Simulation summary

Within r2SCAN, Sc3PuS4 [R-3m] is found to have a band centre from the Fermi level (filled shells, S 3p) of -5.41 eV.
Within r2SCAN+rVV10, Ge2IrTe2Se2 [C2/m] is found to have a band centre from the Fermi level (filled shells, Te 5s) of -11.28 eV, an electrons per atom (filled shells, Te 5p) of 4.0, a band centre from the Fermi level (filled shells, Te 5p) of -3.10 eV, an electrons per atom (filled shells, Se 4p) of 4.3 and a band centre from the Fermi level (filled shells, Se 4p) of -2.68 eV.
Na4CuPu3S8 [R-3m] was studied in r2SCAN, where its band centre from the Fermi level (filled shells, S 3p) equals -2.74 eV.
Y2Ti4Ga3C3 [C2/c] was studied in r2SCAN, where its band centre from the Fermi level (filled shells, Ga 4p) equals -2.73 eV, its electrons per atom (filled shells, C 2p) equals 3.3 and its band centre from the Fermi level (filled shells, C 2p) equals -3.05 eV.
Au2SiTe4 [I-42m] was studied in r2SCAN+rVV10, where its band centre from the Fermi level (filled shells, Te 5p) equals -3.12 eV.
La4As2PSe [P2/m] was studied in r2SCAN+rVV10, where its band centre from the Fermi level (filled shells, As 4p) equals -2.34 eV, its electrons per atom (filled shells, P 3p) equals 3.8, its band centre from the Fermi level (filled shells, P 3p) equals -2.41 eV, its electrons per atom (filled shells, Se 4p) equals 4.5 and its band centre from the Fermi level (filled shells, Se 4p) equals -4.09 eV.
YCo2As2 [I4/mmm] was studied in r2SCAN, where its band centre from the Fermi level (filled shells, As 4p) equals -4.96 eV.
Within r2SCAN+rVV10, USb [R-3m] is found to have a band centre from the Fermi level (filled shells, Sb 5p) of -2.41 eV.
Within r2SCAN, U6Co12Ge4C [Im-3m] is found to have a band centre from the Fermi level (filled shells, Ge 4s) of -9.40 eV, an electrons per atom (filled shells, Ge 4p) of 2.9, a band centre from the Fermi level (filled shells, Ge 4p) of -3.52 eV, an electrons per atom (filled shells, C 2p) of 2.8 and a band centre from the Fermi level (filled shells, C 2p) of -3.04 eV.
Within r2SCAN, AgGeS2 [Pmn21] is found to have a band centre from the Fermi level (filled shells, S 3p) of -3.59 eV.
Within r2SCAN+rVV10, AlCrTe4 [P2/m] is found to have a band centre from the Fermi level (filled shells, Te 5p) of -2.37 eV.
Yb2CdSb2 [Cmc21] was studied in r2SCAN+rVV10, where its band centre from the Fermi level (filled shells, Sb 5s) equals -9.97 eV, its electrons per atom (filled shells, Sb 5p) equals 3.9 and its band centre from the Fermi level (filled shells, Sb 5p) equals -2.97 eV.
Li3PuSb2 [P-3m1] was studied in r2SCAN, where its band centre from the Fermi level (filled shells, Sb 5p) equals -2.29 eV.
Sc4AlC2Sb [P-6m2] was studied in r2SCAN, where its band centre from the Fermi level (filled shells, Sb 5s) equals -9.69 eV, its electrons per atom (filled shells, Sb 5p) equals 3.6 and its band centre from the Fermi level (filled shells, Sb 5p) equals -3.24 eV.
AcNiSbH [P3m1] was studied in r2SCAN, where its band centre from the Fermi level (filled shells, Sb 5s) equals -9.40 eV, its electrons per atom (filled shells, Sb 5p) equals 3.7, its band centre from the Fermi level (filled shells, Sb 5p) equals -2.68 eV, its electrons per atom (filled shells, H 1s) equals 1.1 and its band centre from the Fermi level (filled shells, H 1s) equals -5.22 eV.
Cu2AuAlSe4 [I-42m] was studied in r2SCAN, where its band centre from the Fermi level (filled shells, Se 4p) equals -3.39 eV.
Within r2SCAN+rVV10, TiSbS4 [C2/m] is found to have a band centre from the Fermi level (filled shells, S 3p) of -3.00 eV.
Within r2SCAN, La2FeCoGe2C [Cm] is found to have a band centre from the Fermi level (filled shells, C 2p) of -3.65 eV.
Within r2SCAN+rVV10, La3GeTe2 [Immm] is found to have a band centre from the Fermi level (filled shells, Ge 4p) of -1.44 eV, an electrons per atom (filled shells, Te 5s) of 1.6, a band centre from the Fermi level (filled shells, Te 5s) of -11.97 eV, an electrons per atom (filled shells, Te 5p) of 4.4 and a band centre from the Fermi level (filled shells, Te 5p) of -3.71 eV.
La4SnAsSe2 [P2/m] was studied in r2SCAN+rVV10, where its band centre from the Fermi level (filled shells, Sn 5p) equals -1.26 eV, its electrons per atom (filled shells, As 4s) equals 1.5, its band centre from the Fermi level (filled shells, As 4s) equals -10.41 eV, its electrons per atom (filled shells, As 4p) equals 3.8, its band centre from the Fermi level (filled shells, As 4p) equals -2.43 eV and its electrons per atom (filled shells, Se 4p) equals 4.5.
Within r2SCAN, ordered SnAs0.2P0.8 [Immm] is found to have a band centre from the Fermi level (filled shells, As 4p) of -3.44 eV, an electrons per atom (filled shells, P 3p) of 3.7 and a band centre from the Fermi level (filled shells, P 3p) of -3.51 eV.
Within r2SCAN+rVV10, Th4GeTe4 [C2/m] is found to have a band centre from the Fermi level (filled shells, Ge 4p) of -2.18 eV, an electrons per atom (filled shells, Te 5s) of 1.6, a band centre from the Fermi level (filled shells, Te 5s) of -11.75 eV, an electrons per atom (filled shells, Te 5p) of 4.3 and a band centre from the Fermi level (filled shells, Te 5p) of -3.46 eV.
Within r2SCAN+rVV10, TlMo3Se3 [P63/m] is found to have a band centre from the Fermi level (filled shells, Se 4p) of -4.01 eV.
Ba3SrLa2Te6 [C2/m] was studied in r2SCAN+rVV10, where its band centre from the Fermi level (filled shells, Te 5s) equals -11.89 eV, its electrons per atom (filled shells, Te 5p) equals 5.0 and its band centre from the Fermi level (filled shells, Te 5p) equals -3.58 eV.